[PBEsol] Al2CuTi3(0 0 1) in P2/m, no. 10, thickness t = 20.4 Å: calculated E_gap = 0.0 eV
[rev-vdW-DF2] ordered AlP0.5Sb0.5 in P3m1, no. 156, neutral V_Al center (next to 1 P and 3 Sb), 36-atom cell, μi = μi(pure element) (remark: doubtful: it includes the strain energy of another functional's geometry): formation enthalpy = 1.5 eV